DFT results

tetragonal ScTaRh₂ (P4/mmm) by DFT-r2SCAN → R(450 nm) 45 %, R(550 nm) 51 %, R(633 nm) 53 %, R(650 nm) 53 %
cubic Pd₅Cu₅B₂ (F4̄3m) by DFT-r2SCAN → R(450 nm) 56 %, R(550 nm) 59 %, R(633 nm) 63 %, R(650 nm) 64 %
tetragonal Mg₄Rh₅Ga (P4/mmm) by DFT-r2SCAN → R(450 nm) 50 %, R(550 nm) 53 %, R(633 nm) 54 %, R(650 nm) 55 %
orthorhombic V₃Ru₃Rh₂ (Pmmm) by DFT-r2SCAN → R(450 nm) 69 %, R(550 nm) 67 %, R(633 nm) 66 %, R(650 nm) 66 %
monoclinic Ba₂Pd₆GeSb (C2/m) by DFT-r2SCAN → R(450 nm) 51 %, R(550 nm) 50 %, R(633 nm) 49 %, R(650 nm) 49 %
tetragonal Fe₂NbAl (P4/mmm) by DFT-r2SCAN → R(450 nm) 56 %, R(550 nm) 57 %, R(633 nm) 59 %, R(650 nm) 59 %
cubic TiRhIrAl (F4̄3m) by DFT-r2SCAN → R(450 nm) 41 %, R(550 nm) 48 %, R(633 nm) 50 %, R(650 nm) 50 %
CaPd4P2 (Cmmm) by DFT-r2SCAN → R(450 nm) 47 %, R(550 nm) 54 %, R(633 nm) 56 %, R(650 nm) 57 %
tetragonal Hf₃Se₂ (I4/mmm) by r²SCAN+rVV10 → R(450 nm) 35 %, R(550 nm) 35 %, R(633 nm) 41 %, R(650 nm) 41 %
trigonal PdTi₃S₆ (P3̄1c) by DFT-r2SCAN → R(450 nm) 33 %, R(550 nm) 39 %, R(633 nm) 40 %, R(650 nm) 39 %
tetragonal Hf₂NiPdCu₂In₂ (P4̄m2) by DFT-r2SCAN → R(450 nm) 37 %, R(550 nm) 41 %, R(633 nm) 50 %, R(650 nm) 53 %
monoclinic HfTa₄Mo (C2/m) by DFT-r2SCAN → R(450 nm) 47 %, R(550 nm) 51 %, R(633 nm) 57 %, R(650 nm) 59 %
hexagonal Sc₃PdGa₃Ge₂ (P6̄2m) by DFT-r2SCAN → R(450 nm) 55 %, R(550 nm) 52 %, R(633 nm) 52 %, R(650 nm) 51 %
orthorhombic La₃Rh₄Ge₄ (Immm) by DFT-r2SCAN → R(450 nm) 46 %, R(550 nm) 43 %, R(633 nm) 47 %, R(650 nm) 49 %
orthorhombic LaRh₆In₅ (Cmmm) by DFT-r2SCAN → R(450 nm) 51 %, R(550 nm) 51 %, R(633 nm) 51 %, R(650 nm) 51 %
tetragonal Ca₂Au₄ZnSi₃ (P4̄m2) by DFT-r2SCAN → R(450 nm) 54 %, R(550 nm) 54 %, R(633 nm) 53 %, R(650 nm) 52 %
YNbRu2 (P4/mmm) by DFT-r2SCAN → R(450 nm) 52 %, R(550 nm) 57 %, R(633 nm) 55 %, R(650 nm) 55 %
La2RhZn6 (P-3m1) by DFT-r2SCAN → R(450 nm) 55 %, R(550 nm) 59 %, R(633 nm) 61 %, R(650 nm) 62 %
Sc4Cu2AuZn (R-3m) by DFT-r2SCAN → R(450 nm) 35 %, R(550 nm) 37 %, R(633 nm) 45 %, R(650 nm) 46 %
tetragonal Ti₄Ir₅In (P4/mmm) by DFT-r2SCAN → R(450 nm) 52 %, R(550 nm) 48 %, R(633 nm) 44 %, R(650 nm) 44 %
orthorhombic Mg₂Ir₂B (Cmmm) by DFT-r2SCAN → R(450 nm) 40 %, R(550 nm) 46 %, R(633 nm) 47 %, R(650 nm) 46 %
orthorhombic Y₃Ir₃Zn (Cmcm) by DFT-r2SCAN → R(450 nm) 47 %, R(550 nm) 50 %, R(633 nm) 54 %, R(650 nm) 56 %
tetragonal YNiIn₅ (P4/mmm) by DFT-r2SCAN → R(450 nm) 63 %, R(550 nm) 64 %, R(633 nm) 62 %, R(650 nm) 62 %
orthorhombic SrNi₅Si₂ (Immm) by DFT-r2SCAN → R(450 nm) 51 %, R(550 nm) 59 %, R(633 nm) 62 %, R(650 nm) 63 %